According to rev-vdW-DF2, Ru(cymene)(chd) adsorbed on Ru(0001) precovered with 10.1 H per nm² (1.59 nm² cell, chd: 1,3-cyclohexadiene, cymene: p-cymene) (remark: the search may have missed a lower arrangement of the layer) has a shortest C-Ru distance (adsorbate C, surface Ru) of 2.32 Å, a shortest H-Ru distance (adsorbate H, surface Ru) of 1.93 Å, a longest Ru–C bond in the adsorbed species of 2.31 Å, a r_max(C–C), adsorbate-internal bonds of 1.54 Å and a C-H bond length of the adsorbed species of 1.15 Å.